Crystal	Space group	Case	Functional	Result	expt.
triclinic Hg2W2O7	#2	-	an independent-particle absorption spectrum (r2SCAN, shifted to HSE06's gap)	birefringence at 589 nm 0.314; RI at 589 nm 2.30; calculated optical absorption edge minus bandgap 0.00 eV	-
In2TeBr	R-3m	-	r2SCAN	smallest eigenvalue of the plasma frequency tensor 3.47 eV; solar absorptance of a flat surface 60 %; LSPR quality factor −ε′/ε″ (λ = 633 nm) 0.00; reflectance at 633 nm 27 %	-
AgGeBr3	R3c	-	r2SCAN+rVV10	average volume per atom 27.7 Å³/atom	-
trigonal AsTeI	#156	-	r2SCAN+rVV10	net spin moment 0.00 μB per atom	-
PbSnI4	Pmc21	-	rev-vdW-DF2	crystallographic density Dx 5.53 g/cm^3; energy relative to competing phases 1 meV/atom	-
rhombohedral LaPaO4	#166	-	r2SCAN	crystallographic density Dx 8.48 g/cm^3; atomisation energy per atom 7.60 eV/atom	-
rhombohedral Yb2RhCu3	#166	-	r2SCAN	crystallographic density Dx 10.84 g/cm^3; energy relative to competing phases -42 meV/atom; atomisation energy per atom 3.93 eV/atom; DOS at the Fermi level 0.53 per eV per atom	-
tetragonal Li5Hg2Bi5	#99	-	PBE	E_form -0.31 eV/atom	-
tetragonal Mg3Pd3SnSb2	#119	wavelength: 633, thickness: 10	PBEsol, for the best-conducting or the mean polarisation	lowest plasmon excitation energy (polarization-averaged or polarized along the best-conducting direction) 2.16 eV	-
trigonal Al2ZrTe4Cl2	#164	-	r2SCAN+D4	calculated Eg 0.05 eV	-
triclinic Na4LiMg2AlF12	#2	-	r2SCAN	static dielectric constant 7.3	-
2H-LiTaSe2	#194	carriers: electrons	PBEsol, with the gap widened to HSE06's	high-frequency dielectric constant with the band gap corrected to the HSE06 value 11.5; static permittivity εs (HSE06-corrected band gap) 14.8	-
triclinic Y2Ti3MoO12	#2	-	r2SCAN	calculated Eg 2.55 eV	-
trigonal GaSiS	#164	-	r2SCAN+rVV10	E_form -0.49 eV/atom	-
trigonal Na2Ca2N	#164	-	optB86b-vdW	crystallographic density Dx 1.66 g/cm^3; DOS at the Fermi level 0.372 per eV per atom	-
orthorhombic Ba2MnS3	#62	-	HSE06	calculated Eg 2.78 eV	-
rhombohedral AcPd3	#166	-	r2SCAN	net spin moment 0.00 μB per atom	-
tetradymite (Bi2Te2S)	R-3m	-	r2SCAN+D4	crystallographic density Dx 7.26 g/cm^3; energy relative to competing phases -9 meV/atom	density 7.3 g/cm³ (tetradymite)
hexagonal KCuS	#194	-	HSE06	calculated smallest direct band-gap energy Eg,dir 1.73 eV	-
cubic PtGaAl	#216	-	r2SCAN	transport spin polarisation Pt (negative for minority spin) 0.0 %	-
orthorhombic Y3GaS6	#36	-	r2SCAN	net spin moment 0.00 μB per atom	-
tetragonal KPt2Si2	#129	-	r2SCAN	calculated Eg 0.00 eV	-
hexagonal Y2SiCl2	#186	temperature: 600, bands: hse06, doping: 20	Boltzmann transport at a constant relaxation time (r2SCAN's bands fitted to HSE06's, with spin-orbit coupling)	p-type Seebeck coefficient S (CRTA, p = 10²⁰ cm⁻³, T = 600 K) 263 μV K⁻¹; conductivity effective mass at a hole concentration of 10²⁰ cm⁻³ and 600 K 1.07 m0; Fermi surface complexity factor at 600 K for a hole concentration of 10²⁰ cm⁻³ 2.4; p-type power factor maximised over carrier concentration at 600 K for a 10 fs scattering time 25.7 μW/(cm K²); p-type PF_max (best axis, 600 K, τ = 10 fs) 38.5 μW/(cm K²); thermoelectric power factor (PF) anisotropy ratio, best/worst axis, with hole doping optimised for the best axis (T = 600 K) 447.9	-
hexagonal LiB	#194	-	phonons alone in PBEsol, at 300 K	electronic mean free path ℓ at T = 300 K 14.7 nm	-